DFT results

## Ag2Al2SSe3 in C2, sulfur-site iodine, 1/4 substitution
DFT-HSE06 results
calculated widest gap near the Fermi level: 2.296 eV
calculated gap between filled and empty levels: 0.000 eV

## Rb2ScAgF6 in I4/mmm, fluorine-site oxygen, 1/18 substitution
HSE12s results
calculated widest gap near the Fermi level: 3.271 eV
calculated gap between filled and empty levels: 1.906 eV
net spin moment of the cell: 1 μB
largest spin moment on one atom: 0.518 μB